{"compound": "O vacancy in the near-interface region of crystalline monoclinic ZrO2(001) on amorphous SiO2", "system": "0.2 Å into the monoclinic ZrO2 from interface 1, total charge 0, reaction: the O vacancy + H2 → 2 H on its cations", "method": "r²SCAN+rVV10 + transition-state theory with a kT/h prefactor", "remark": "one path at one site in one model; not checked against measurements", "log10 kf (kf in s⁻¹, ZPE-corrected) at 125 °C": 4.4, "log10 kf (kf in s⁻¹, ZPE-corrected) at 400 °C": 8.1, "log10(k_rev/s⁻¹) with zero-point energy correction at 125 °C": -6.4, "log10(k_rev/s⁻¹) with zero-point energy correction at 400 °C": 1.7}